Calculated properties

| formula | system | method | remark | average cation–F bond length for surface F coordinated to 1 cation [Å] | mean net atomic charge from Bader analysis for surface fluorine bound to 1 cation [e] | mean bond length of surface fluorine with 2 cation neighbours [Å] | average Bader charge of 2-fold coordinated surface F [e] | mean bond length of surface fluorine with 3 cation neighbours [Å] | average Bader charge of 3-fold coordinated surface F [e] |
|---|---|---|---|---|---|---|---|---|---|
| free-standing (-111) slab of monoclinic (P21/c) Hf0.5Zr0.5O2 with 8 cation layers | alternating Hf and Zr planes, 4 O per surface per 44 Å² cell replaced by 2 F each | r2SCAN+rVV10 | not checked against measurements | 1.88 | -0.65 | 2.14 | -0.73 | 2.27 | -0.77 |